Calculated properties

| crystal | symmetry | case | functional | result |
|---|---|---|---|---|
| SnGeSi4N8 | Pm, no. 6 | - | HSE06 hybrid DFT | calculated maximum gap around the Fermi energy 4.103 eV; calculated HOMO-LUMO energy gap ΔE_HL 4.103 eV |
| Zr4CN3 | R-3m | (11-20) surface, 8.2 Å film | GGA-PBE | work function 2.84 eV |